Within r2SCAN+rVV10, rhombohedral Sr5Cr5O14 (R-3m) is found to have a bulk modulus of 136 GPa.

Within r2SCAN+rVV10, In2SbAs (P-4m2) is found to have a D_calc of 5.65 g/cm³, an energy above the convex hull of competing phases of 23 meV per atom and a crystal binding energy relative to isolated atoms of 3.05 eV/atom.

Within r2SCAN+rVV10, a neutral S-site vacancy (V_{S}) in monoclinic Nd8P4S3 (C2/m) (remark: 4f moments left out) is found to have a change in net spin moment caused by a single vacancy of 0.00 Bohr magnetons.

Within r2SCAN+rVV10, tetragonal Rb2Ba6Sb5HO (I4/mcm) is found to have a V/N of 36.4 Å³ per atom.